* amorphous Al2O3 surface with OH at an areal density of 7.2 nm⁻², C atom (in C2H6Al; bonded to 3 H and Al; one of 2 alike) of reacted AlMe3 (split into C2H6Al (on O) and CH3 (on Al)), adsorbate coverage of 0.90 per nm²: HSE06 ΔSCF on r²SCAN+rVV10 geometries (remark: not checked against measurements; one small patch, and a learned potential made the glass; the surface is metastable, as it has a lower form; other products may be lower) C 1s XPS chemical shift vs. gas-phase Al(CH3)3 (its C bonded to 3 H and Al) -1.41 eV